With HSE06, we obtain for rhombohedral Ni3VSeS3 (space group R3m, no. 160) a computed minimum direct energy gap of 1.67 eV.
With r2SCAN, we obtain for rhombohedral Mg2Rh3In2 (space group R-3m, no. 166) a 400–700 nm absorption cross section per volume of a sphere in water in the small-particle limit of 26 μm²/μm³ and a 700–1350 nm absorption cross section per volume of a sphere in water in the small-particle limit of 6.0 μm²/μm³.
Calculations on Cr3P (space group Pm-3n) with r2SCAN yield a volume of 10.8 Å^3/atom.
Calculations on tetragonal YCo2GeP (space group I4mm, no. 107) with r2SCAN yield an imaginary part of the interband dielectric function at 0.5 eV of 35, an imaginary part of the interband dielectric function at 0.75 eV of 29, an imaginary part of the interband dielectric function at 1 eV of 20, an imaginary part of the interband dielectric function at 1.25 eV of 13, an imaginary part of the interband dielectric function at 1.5 eV of 13 and an imaginary part of the interband dielectric function at 2 eV of 12.
With r2SCAN, we obtain for tetragonal Sc3HfCu2 (space group P4mm, no. 99) an unscreened Drude plasma energy of 3.14 eV, a lowest principal unscreened plasma frequency of 2.44 eV, a lowest-energy plasmon of 13.53 eV, a −Re(ε)/Im(ε) at a wavelength of 633 nm of 0.18, a solar energy absorption of an opaque layer of 42 % and a fraction of daylight transmitted by a 10-nm-thick film of 30 %.
With r2SCAN+rVV10, we obtain for Ag3Te2Se4 (space group C2/m) an imaginary part of the interband dielectric function at 0.5 eV of 30, an imaginary part of the interband dielectric function at 0.75 eV of 29, an imaginary part of the interband dielectric function at 1 eV of 17, an imaginary part of the interband dielectric function at 1.25 eV of 14, an imaginary part of the interband dielectric function at 1.5 eV of 12 and an imaginary part of the interband dielectric function at 2 eV of 12.
With r2SCAN+rVV10, we obtain for monoclinic C6H2KN3O7 (space group P21/m, no. 11) a splitting of the top two valence bands of 0.00 eV.
With r2SCAN+U shifted to the HSE06 gap, we obtain for monoclinic Li4CoCr3O8 (space group P2/m, no. 10) a refractive index along c* at a wavelength of 589 nm of 2.00, a RI at 589 nm (along b) of 2.18 and a na(589 nm) of 2.18.
Calculations on tetragonal Zr4CuGa (space group P4/mcc, no. 124) with r2SCAN yield a smallest copper–copper separation d_min of 2.65 angstrom, a smallest gallium–gallium separation d_min of 2.65 angstrom and a distance between the nearest zirconium and copper atoms of 2.84 angstrom.
Calculations on tetragonal In4As3S (space group I-42m, no. 121) with r2SCAN+rVV10 yield an imaginary part of the interband dielectric function at 3 eV of 8.5 and an imaginary part of the interband dielectric function at 5 eV of 10.
With r2SCAN, we obtain for cubic PdGa (space group P213, no. 198) an unscreened Drude plasma energy of 4.71 eV, a lowest-energy plasmon of 13.76 eV, a solar energy absorption of an opaque layer of 42 %, a fraction of daylight transmitted by a 10-nm-thick film of 17 % and an absorptive part ε2 of the interband dielectric function averaged from 800 to 2500 nm of 30.
Calculations on δ-magnesium tetrahydroborate with r2SCAN yield an E_f of -0.22 eV atom⁻¹.